{"formula": "Pt(001)/polar orthorhombic hafnia-type ZrO2(210) interface", "xc": "r²SCAN+rVV10", "remark": "this method failed a lab check: a work of adhesion's change between two substrates", "work of separation (WoS) [J/m2]": 1.76, "effective work of adhesion min(W_sep, 2γ_metal) [J/m2]": 1.76, "contact angle [deg]": 107}
{"formula": "CuPd(110) on TiO2(101) (anatase structure)", "xc": "r²SCAN+rVV10", "remark": "this method failed a lab check: a work of adhesion's change between two substrates", "work of separation (WoS) [J/m2]": 0.99, "effective work of adhesion min(W_sep, 2γ_metal) [J/m2]": 0.99, "contact angle [deg]": 120}
{"formula": "Pnma TiSi(110) on I-42d AgGaTe2(110)", "xc": "r²SCAN+rVV10", "remark": "this method failed a lab check: work of separation", "work of interfacial separation [J/m2]": 1.14}
{"formula": "R-3c ZnCO3(10-14) on Pnma GeSe(100)", "xc": "r²SCAN+rVV10", "work of interfacial separation [J/m2]": 0.35, "closest atomic contact across the interface [Å]": 2.83, "interfacial dipole energy [eV]": 0.00}